* monoclinic hafnia (P2_1/c), substitutional Nb impurity at the Hf site adjacent to a substitutional Sn impurity at the Hf site (Nb_Hf–Sn_Hf), charge 0, spin 1/2, about C1 symmetry, nucleus: Nb with 7 O at 1.98 to 2.27 Å, part of the defect and with the most spin: r2SCAN on HSE06 geometries (remark: transition-metal guests' couplings missed their lab check; the orbital term is left out, and may be large; in a test radical the isotropic part was over 25% off the all-electron value) axial part (A∥ − A_iso)/2 of the niobium-93 hyperfine tensor 97.8 MHz